When TaReO6 (R-3, rhombohedral) is calculated with r2SCAN meta-GGA, the incompressibility is 51 GPa.
We ran r2SCAN+U on Rb2PaTaO6 (Fm-3m, cubic) and found that its incompressibility is 170 GPa.
When BaAlBO4 (R3c, rhombohedral) is calculated with r2SCAN meta-GGA, the incompressibility is 106 GPa.
We ran r2SCAN meta-GGA on HfTaMoRe3 (P-3m1, trigonal) and found that its incompressibility is 275 GPa.